Computed values

PBEsol gives Si: the Si(001) surface with 1 F, 1 Ge and 1 H added, and 1 Si removed, structure d51eda a net change in energy since the start of -3.66 eV.